{"compound": "SrSc2Pt3", "space_group": "Pnma", "system": "slab: large", "method": "DFT-r2SCAN", "remark": "−3.24 eV on another face", "E_ads(OH) − E_ads(OOH) (r2SCAN) [eV]": -4.076}